Computed values

At the r2SCAN+rVV10 level, Cs2LiRuCl6 (P-3m1) shows an average phonon frequency of the Cs atoms of 56 cm⁻¹, an average phonon frequency of the Li atoms of 263 cm⁻¹, an average phonon frequency of the Ru atoms of 189 cm⁻¹ and an average phonon frequency of the Cl atoms of 173 cm⁻¹.
At the r2SCAN+rVV10 level, tetragonal AlCaGaSe₄ (#125) shows an average phonon frequency of the Ca atoms of 127 cm⁻¹, an average phonon frequency of the Ga atoms of 186 cm⁻¹, an average phonon frequency of the Al atoms of 304 cm⁻¹ and an average phonon frequency of the Se atoms of 144 cm⁻¹.
At the r2SCAN+U level, BiNiO3 (P-1) shows an average phonon frequency of the Bi atoms of 123 cm⁻¹, an average phonon frequency of the Ni atoms of 222 cm⁻¹ and an average phonon frequency of the O atoms of 395 cm⁻¹.
At the r²SCAN level, monoclinic Bi₄CaO₉ (#13) shows an average phonon frequency of the Ca atoms of 205 cm⁻¹, an average phonon frequency of the Bi atoms of 124 cm⁻¹ and an average phonon frequency of the O atoms of 369 cm⁻¹.
According to r²SCAN, monoclinic GeO₅SnSr (#15) has an average phonon frequency of the Sr atoms of 137 cm⁻¹, an average phonon frequency of the Sn atoms of 212 cm⁻¹, an average phonon frequency of the Ge atoms of 301 cm⁻¹ and an average phonon frequency of the O atoms of 451 cm⁻¹.
According to r2SCAN+U, La2CoGaO6 (R-3) has an average phonon frequency of the La atoms of 134 cm⁻¹, an average phonon frequency of the Co atoms of 335 cm⁻¹, an average phonon frequency of the Ga atoms of 244 cm⁻¹ and an average phonon frequency of the O atoms of 409 cm⁻¹.
According to r2SCAN+rVV10, triclinic C₅H₉N₂NaO₆ (#2) has an average phonon frequency of the Na atoms of 186 cm⁻¹, an average phonon frequency of the C atoms of 878 cm⁻¹, an average phonon frequency of the O atoms of 412 cm⁻¹, an average phonon frequency of the N atoms of 800 cm⁻¹ and an average phonon frequency of the H atoms of 1680 cm⁻¹.
According to r²SCAN, SrZr(BO3)2 (R-3) has an average phonon frequency of the Sr atoms of 121 cm⁻¹, an average phonon frequency of the Zr atoms of 223 cm⁻¹, an average phonon frequency of the B atoms of 897 cm⁻¹ and an average phonon frequency of the O atoms of 484 cm⁻¹.
According to r²SCAN, orthorhombic ordered Mg₀.₇₅Zn₀.₂₅O (#47) has an average phonon frequency of the Mg atoms of 344 cm⁻¹, an average phonon frequency of the Zn atoms of 184 cm⁻¹ and an average phonon frequency of the O atoms of 431 cm⁻¹.
At the r²SCAN level, orthorhombic ZnSiN2 (Pna21) shows an average phonon frequency of the Zn atoms of 190 cm⁻¹, an average phonon frequency of the Si atoms of 530 cm⁻¹ and an average phonon frequency of the N atoms of 641 cm⁻¹.
According to r²SCAN, otavite (cadmium(II) carbonate) has an average phonon frequency of the Cd atoms of 125 cm⁻¹, an average phonon frequency of the C atoms of 1001 cm⁻¹ and an average phonon frequency of the O atoms of 510 cm⁻¹.
According to r2SCAN+rVV10, tetragonal BaGa₂Te₄ (#125) has an average phonon frequency of the Ba atoms of 76 cm⁻¹, an average phonon frequency of the Ga atoms of 160 cm⁻¹ and an average phonon frequency of the Te atoms of 99 cm⁻¹.
According to r2SCAN+rVV10, tetragonal CuIn₂PSe₂ (#119) has a DOS-weighted average phonon frequency ωav of 160 cm⁻¹, an equivalent Debye temperature for the first phonon frequency moment of 307 K, a largest gap in the phonon spectrum of 89 cm⁻¹, a zero-point energy of 29.8 meV atom⁻¹ and an isochoric specific heat capacity (298 K) of 0.291 J/(g K).
At the r2SCAN+U level, monoclinic Ba₃F₂Mn₂O₁₄V₄ (#12) shows an average phonon frequency of the Ba atoms of 96 cm⁻¹, an average phonon frequency of the Mn atoms of 184 cm⁻¹, an average phonon frequency of the V atoms of 414 cm⁻¹, an average phonon frequency of the O atoms of 422 cm⁻¹ and an average phonon frequency of the F atoms of 250 cm⁻¹.
According to r²SCAN, RaF2 (Fm-3m) has an average phonon frequency of the Ra atoms of 81 cm⁻¹ and an average phonon frequency of the F atoms of 206 cm⁻¹.
At the r2SCAN+rVV10 level, rhombohedral ordered Mg₀.₅Zn₀.₅Te (#160) shows an average phonon frequency of the Mg atoms of 241 cm⁻¹, an average phonon frequency of the Zn atoms of 129 cm⁻¹ and an average phonon frequency of the Te atoms of 104 cm⁻¹.
According to r²SCAN, orthorhombic CrCuHfS₄ (#74) has a DOS-weighted average phonon frequency ωav of 220 cm⁻¹, an equivalent Debye temperature for the first phonon frequency moment of 423 K, a largest gap in the phonon spectrum of 0 cm⁻¹, a zero-point energy of 41.0 meV atom⁻¹ and an isochoric specific heat capacity (298 K) of 0.371 J/(g K).
According to r²SCAN, hexagonal CuGd₃GeS₇ (#173) has an average phonon frequency of the Gd atoms of 100 cm⁻¹, an average phonon frequency of the Cu atoms of 146 cm⁻¹, an average phonon frequency of the Ge atoms of 216 cm⁻¹ and an average phonon frequency of the S atoms of 249 cm⁻¹.
At the r²SCAN level, orthorhombic La₃O₇Sb (#63) shows an average phonon frequency of the La atoms of 137 cm⁻¹, an average phonon frequency of the Sb atoms of 233 cm⁻¹ and an average phonon frequency of the O atoms of 382 cm⁻¹.
At the r²SCAN level, rhombohedral Ba₃O₆RhSr (#167) shows an average phonon frequency of the Ba atoms of 103 cm⁻¹, an average phonon frequency of the Sr atoms of 159 cm⁻¹, an average phonon frequency of the Rh atoms of 237 cm⁻¹ and an average phonon frequency of the O atoms of 341 cm⁻¹.
According to r2SCAN+rVV10, rhombohedral CsErS₂ (#166) has an average phonon frequency of the Cs atoms of 67 cm⁻¹, an average phonon frequency of the Er atoms of 106 cm⁻¹ and an average phonon frequency of the S atoms of 224 cm⁻¹.
At the r²SCAN level, stannite BeCu₂S₄Sn shows an average phonon frequency of the Cu atoms of 118 cm⁻¹, an average phonon frequency of the Be atoms of 454 cm⁻¹, an average phonon frequency of the Sn atoms of 140 cm⁻¹ and an average phonon frequency of the S atoms of 273 cm⁻¹.
At the r²SCAN level, hexagonal AlGd₃S₇Zn (#173) shows an average phonon frequency of the Gd atoms of 97 cm⁻¹, an average phonon frequency of the Zn atoms of 151 cm⁻¹, an average phonon frequency of the Al atoms of 336 cm⁻¹ and an average phonon frequency of the S atoms of 242 cm⁻¹.
At the r²SCAN level, monoclinic N₂O₃Zr₃ (#8) shows an average phonon frequency of the Zr atoms of 226 cm⁻¹, an average phonon frequency of the O atoms of 415 cm⁻¹ and an average phonon frequency of the N atoms of 536 cm⁻¹.
According to r2SCAN+U, monoclinic B₂MnO₄ (#15) has an average phonon frequency of the Mn atoms of 181 cm⁻¹, an average phonon frequency of the B atoms of 838 cm⁻¹ and an average phonon frequency of the O atoms of 573 cm⁻¹.
At the r²SCAN level, orthorhombic Rb₂Pt(CN)₄ (rubidium platinocyanide) (#74) shows an average phonon frequency of the Rb atoms of 68 cm⁻¹, an average phonon frequency of the Pt atoms of 117 cm⁻¹, an average phonon frequency of the C atoms of 728 cm⁻¹ and an average phonon frequency of the N atoms of 508 cm⁻¹.
At the r2SCAN+U level, monoclinic FeO₇P₂ (#11) shows an average phonon frequency of the Fe atoms of 200 cm⁻¹, an average phonon frequency of the P atoms of 558 cm⁻¹ and an average phonon frequency of the O atoms of 480 cm⁻¹.
At the r²SCAN level, triclinic F₆GeSn₂ (#2) shows an average phonon frequency of the Sn atoms of 116 cm⁻¹, an average phonon frequency of the Ge atoms of 177 cm⁻¹ and an average phonon frequency of the F atoms of 235 cm⁻¹.
According to r²SCAN, triclinic Ag₂S₃SeSiSr (#1) has an average phonon frequency of the Ag atoms of 72 cm⁻¹, an average phonon frequency of the Sr atoms of 85 cm⁻¹, an average phonon frequency of the Si atoms of 382 cm⁻¹, an average phonon frequency of the Se atoms of 143 cm⁻¹ and an average phonon frequency of the S atoms of 235 cm⁻¹.
At the r²SCAN level, orthorhombic K₂IrCl₅·H₂O (#62) shows an average phonon frequency of the K atoms of 95 cm⁻¹, an average phonon frequency of the Ir atoms of 147 cm⁻¹, an average phonon frequency of the O atoms of 468 cm⁻¹, an average phonon frequency of the H atoms of 1657 cm⁻¹ and an average phonon frequency of the Cl atoms of 180 cm⁻¹.
According to r²SCAN, Ag2HgSiS4 (I-42m) has an average phonon frequency of the Ag atoms of 67 cm⁻¹, an average phonon frequency of the Hg atoms of 53 cm⁻¹, an average phonon frequency of the Si atoms of 374 cm⁻¹ and an average phonon frequency of the S atoms of 255 cm⁻¹.
At the r²SCAN level, rhombohedral B₂H₈KRb (#166) shows an average phonon frequency of the Rb atoms of 70 cm⁻¹, an average phonon frequency of the K atoms of 107 cm⁻¹, an average phonon frequency of the B atoms of 540 cm⁻¹ and an average phonon frequency of the H atoms of 1280 cm⁻¹.